{"formula": "CsRbH2", "sg": "P4/mmm", "case": "neutral interstitial Cs, supercell of 32 atoms", "xc": "r²SCAN", "maximum displacement of a host atom from its unrelaxed position [Å]": 0.879}